{"compound": "HfTiS2Se2", "space_group": "P2/m", "system": "In substituting for Ti, 1 in 4", "method": "r2SCAN+D3(BJ)", "substitution energy E_sub [eV]": 3.27}